monolayer WTe2 stacked on monolayer PtSe2 was studied in r²SCAN+rVV10, where its Eb equals 16.1 meV/Å², its vertical distance between the layers equals 3.69 Å and its interface dipole potential step equals -0.181 eV.